PBEsol on HSE06 geometries run on α-Al2O3 (R-3c), Fe on Al's site, charge +2, spin 3/2, about C3 symmetry, nucleus: Al with 6 O at 1.85 to 1.95 Å, 3.3 Å from the atom with the most spin, mean of 3 alike (remark: the isotropic part lacks core polarization) finished: isotropic ²⁷Al HFCC = -0.19 MHz, ²⁷Al anisotropic hyperfine constant b (A∥ = a + 2b) = 0.74 MHz